A surface Mo atom (bonded to O and 10 Mo, and to S of the adsorbate; 1.1 Å below the adsorbate-free surface's top heavy atom) beside reacted BuSH (split into C4H9S (on Mo) and H (on Mo)) on Mo(110) slab with a p(2×1) array of O adatoms in threefold-coordinated hollows (½ monolayer) (coverage 0.89 × 10¹⁴ cm⁻²) was studied in r2SCAN+rVV10 (remark: other products may be lower), where its Mo–O bond length equals 2.08 Å, its lower end of the Mo–Mo bond-length range equals 2.64 Å, its maximum Mo–Mo bond length equals 3.17 Å and its Mo–S(ads) bond length equals 2.37 Å.